HSE06 (relaxed in HSE06) run on interstitial H in a non-crystalline Ga-Sn-Zn mixed oxide (Ga:Sn:Zn = 1:2:4 by moles of metal), 11 electron-trapping sites sampled, Fermi level at the CBM (remark: a learned potential made the glass; not checked against measurements) finished: share of sites most stable in charge state +1 = 91 %, share of sites most stable in charge state -1 = 9 %
r2SCAN meta-GGA run on interstitial H in amorphous In-Y-O with an In/Y atomic ratio of 5/1, 12 electron-trapping sites sampled, Fermi level at the CBM (remark: a learned potential made the glass; not checked against measurements) finished: share of sites most stable in charge state +1 = 100 %